Compound; Space group; Method; Average interband ε₂ between 800 and 2500 nm
Cu2Au6Ge; C2/m; r2SCAN; 59
Hf2Ag; I4/mmm; r2SCAN; 30